Computed values

crystal	case	functional	remark	result
freestanding monolayer h-BN	one impact of a neutral 5 eV H atom, polar angle 0°, aim 0.1 Å from highest B, trajectory clearing a top B by 0.10 Å and a top N by 1.38 Å, T<sub>slab</sub> = 0 K, depth origin at the host's highest atom, positive downward	r2SCAN molecular dynamics	one trajectory, not a mean	depth of the projectile (at 12.7 fs) -2.00 Å; depth of the projectile (at 14.9 fs) -2.63 Å
GaN(0001) with three Cl for every four top Ga atoms	one impact of a neutral 35 eV Ar atom, impinging along the normal, 0.1 Å off the middle of the widest gap between top atoms, lateral distances 0.89 Å to Ga sitting 0.1 Å below the top and 0.96 Å to N sitting 0.7 Å below the top, 0 K slab, depths referenced to the host's top atom (positive below, negative above)	r2SCAN molecular dynamics	one trajectory, not a mean	depth of the projectile (at 33.3 fs) -0.91 Å; depth of the projectile (at 65 fs) -0.81 Å; depth of the projectile (at 123.8 fs) -2.45 Å; depth of the projectile (at 181.5 fs) -4.27 Å; depth of the projectile (at 219.3 fs) -5.55 Å
clean (0001)-oriented ruthenium surface	one impact of a neutral 5 eV Cl atom, incident at 90° to the surface plane, undeflected path 0.77 and 1.30 Å from Ru atoms at the top and 2.0 Å below it, respectively, target temperature 0 K, depth increasing inward from the highest host atom	r2SCAN molecular dynamics	one trajectory, not a mean	depth of the projectile (at 1.3 fs) -3.32 Å; depth of the projectile (at 11.3 fs) -2.69 Å; depth of the projectile (at 20.7 fs) -2.06 Å; depth of the projectile (at 31.6 fs) -1.46 Å; depth of the projectile (at 33.6 fs) -1.41 Å; depth of the projectile (at 48.2 fs) -1.55 Å
clean TiN(100) surface	one impact of a neutral 25 eV Ar atom, perpendicular incidence, nominal impact point 0.1 Å from the midpoint of the top layer's widest interatomic gap, incidence axis 1.40 and 1.58 Å from N atoms in that layer, T<sub>s</sub> = 0 K, depth zero at the host's topmost atom and increasing into the bulk	r2SCAN molecular dynamics	one trajectory, not a mean	depth of the projectile (at 37.1 fs) -0.56 Å; depth of the projectile (at 78.8 fs) -0.88 Å; depth of the projectile (at 101.3 fs) -1.54 Å; depth of the projectile (at 118.1 fs) -2.15 Å; depth of the projectile (at 149.3 fs) -3.47 Å; depth of the projectile (at 163.5 fs) -4.10 Å
adsorbate-free amorphous InGaZnO<sub>4</sub>	one impact of a neutral 15 eV Ar atom, θ = 0° from the surface normal, impact parameter b = 0.86 Å (O, depth 2.0 Å) and 1.02 Å (Zn, depth 2.0 Å), T<sub>slab</sub> = 0 K, depth = 0 at the topmost host atom, negative above	r2SCAN molecular dynamics	one trajectory, not a mean; a learned potential made the glass	depth of the projectile (at 1.3 fs) -1.74 Å; depth of the projectile (at 8.9 fs) -1.09 Å; depth of the projectile (at 16.6 fs) -0.44 Å; depth of the projectile (at 24.4 fs) 0.21 Å; depth of the projectile (at 34.2 fs) 0.79 Å; depth of the projectile (at 38.6 fs) 0.88 Å
H-passivated Si(110) (one H per top-layer Si)	one impact of a neutral 25 eV Ar atom, normal incidence, impact parameter 1.30 Å to H (1.2 Å above the top) and 1.31 Å to Si (at the top), slab at 0 K, depths below the host's highest atom, negative above it	r2SCAN molecular dynamics	one trajectory, not a mean	depth of the projectile (at 1.2 fs) -3.89 Å; depth of the projectile (at 7.1 fs) -3.24 Å; depth of the projectile (at 13.1 fs) -2.59 Å; depth of the projectile (at 19.2 fs) -1.94 Å; depth of the projectile (at 25.9 fs) -1.28 Å; depth of the projectile (at 34.1 fs) -0.59 Å
structurally reorganized variant of NH<sub>2</sub>- and NH-bearing amorphous Si<sub>3</sub>N<sub>4</sub>	one impact of a neutral 35 eV Ar atom, θ = 0° from the surface normal, impact parameter b = 1.12 Å (N, depth 4.2 Å) and 0.41 Å (Si, depth 5.2 Å), T<sub>slab</sub> = 0 K, depth = 0 at the topmost host atom, negative above	r2SCAN molecular dynamics	one trajectory, not a mean; a learned potential made the glass	depth of the projectile (at 256.9 fs) -0.86 Å
bare Cu(111)	one impact of a neutral 5 eV O atom, incident along the normal, on a line that passes 0.71 Å from Cu at the top and 1.90 Å from Cu at the top, slab at 0 K, depths below the host's highest atom, negative above it	r2SCAN molecular dynamics	one trajectory, not a mean	depth of the projectile (at 1.2 fs) -2.81 Å; depth of the projectile (at 9 fs) -2.17 Å; depth of the projectile (at 15.8 fs) -1.54 Å; depth of the projectile (at 22.2 fs) -1.05 Å; depth of the projectile (at 24.7 fs) -1.00 Å; depth of the projectile (at 32.5 fs) -1.05 Å
clean (110)-oriented molybdenum surface	one impact of a neutral 25 eV Xe atom, incident at 90° to the surface plane, undeflected path 0.87 and 0.84 Å from Mo atoms at the top and 2.1 Å below it, respectively, target temperature 0 K, depth increasing inward from the highest host atom	r2SCAN molecular dynamics	one trajectory, not a mean	depth of the projectile (at 60.9 fs) -1.28 Å; depth of the projectile (at 104.4 fs) -0.98 Å; depth of the projectile (at 187.6 fs) -1.76 Å; depth of the projectile (at 271.6 fs) -2.93 Å; depth of the projectile (at 349.6 fs) -4.18 Å; depth of the projectile (at 421.6 fs) -5.36 Å
monoclinic-phase HfO<sub>2</sub>(-111) without adsorbates	one impact of a neutral 50 eV Ar atom, incident 75° off normal, on a line 1.67 Å from Hf 0.9 Å below the top and 1.94 Å from O 0.4 Å below the top, slab at 0 K, depth measured down from the highest host atom, negative above it	r2SCAN molecular dynamics	one trajectory, not a mean	depth of the projectile (at 133.2 fs) -3.11 Å
α-cristobalite SiO2(101) with 4.9 single silanols per nm²	one impact of a neutral 50 eV Ar atom, incident along the normal, aimed at a point 0.1 Å from the highest Si atom, on a line that passes 0.87 Å from O at the top and 1.68 Å from H 0.1 Å above the top, slab at 0 K, depths below the host's highest atom, negative above it	r2SCAN molecular dynamics	one trajectory, not a mean	depth of the projectile (at 0.8 fs) -3.19 Å; depth of the projectile (at 5 fs) -2.54 Å; depth of the projectile (at 9.2 fs) -1.89 Å; depth of the projectile (at 13.4 fs) -1.27 Å; depth of the projectile (at 19 fs) -0.58 Å; depth of the projectile (at 25.6 fs) 0.05 Å